Compound  Case  Functional  Remark  Energy of the conduction valley at 0.33 of the way from Γ to Z relative to the band edge (undoped host) [eV]  Change on doping in the energy of the conduction valley at 0.33 of the way from Γ to Z relative to the band edge [eV]
Si3Ge (P-4m2) at a substitutional Pb doping level of 1.5×10²¹/cm³ (12.5% of Ge positions)  ordered alloy, periodic array of neutral dopants, at the undoped r2SCAN lattice, no spin-orbit coupling  HSE06 on r2SCAN geometries  not checked against measurements  0.180  0.101